{"formula": "gas-phase reaction P(vinyl)3 → PH(vinyl)2 + C2H2", "xc": "transition-state theory on CCSD(T)//PBE0-D3(BJ)", "remark": "not checked against measurements", "log10 of the high-pressure rate constant in s⁻¹ (200 °C)": -19.5, "log10 of the high-pressure rate constant in s⁻¹ (300 °C)": -13.8, "log10 of the high-pressure rate constant in s⁻¹ (400 °C)": -9.8}
{"formula": "gas-phase reaction SiH3(GeH3) → SiH2 + GeH4", "xc": "transition-state theory on CCSD(T)//ωB97M-V", "remark": "not checked against measurements; the saddle lies below the separated products", "log10 of the high-pressure rate constant in s⁻¹ (200 °C)": -9.5, "log10 of the high-pressure rate constant in s⁻¹ (300 °C)": -5.5, "log10 of the high-pressure rate constant in s⁻¹ (400 °C)": -2.6}